DFT results

[HSE06] tetragonal Pb2Cu(OH)2Cl3 (space group I41/acd): calculated VBM–CBM gap = 3.25 eV
[r2SCAN] Sr2Au4InGe3 (space group P-4m2): Sr 4d projected DOS at the Fermi level (states/eV per Sr atom) = 0.37, Au 5d projected DOS at the Fermi level (states/eV per Au atom) = 0.12, In 5s projected DOS at the Fermi level (states/eV per In atom) = 0.093, In 5p projected DOS at the Fermi level (states/eV per In atom) = 0.41, Ge 4s projected DOS at the Fermi level (states/eV per Ge atom) = 0.053, Ge 4p projected DOS at the Fermi level (states/eV per Ge atom) = 0.51
[r2SCAN] tetragonal La2Ni3PtGe4 (space group P-4m2): calculated VBM–CBM gap = 0.00 eV
[r2SCAN] orthorhombic Hf2Rh3Pd3 (space group Pmmm): magnetization = 0.098 T, spin polarization ratio at the Fermi level = -1 %
[r2SCAN] trigonal Rb3LiCd2H8 (space group P-3m1): mean atomic volume = 17.7 A^3/atom
[r2SCAN+rVV10] tetragonal Na2AmCl6 (space group P42/mnm): m_e* = 41.00 mₑ
[r2SCAN] rhombohedral MgAg8Ga6 (space group R-3): bare plasma frequency ω_pl = 5.31 eV, RMS Fermi velocity = 8.00 ×10⁵ m/s, figure of merit ρ_0λ = 14.7 ×10⁻¹⁶ Ω m², minimum unscreened plasma frequency = 5.11 eV, ω_p,max = 5.41 eV, product of resistivity and electron mean free path along the most favourable axis = 14.3 ×10⁻¹⁶ Ω m²
[r2SCAN+rVV10] orthorhombic Au2SnBi (space group Pmmn): mean atomic volume = 23.9 A^3/atom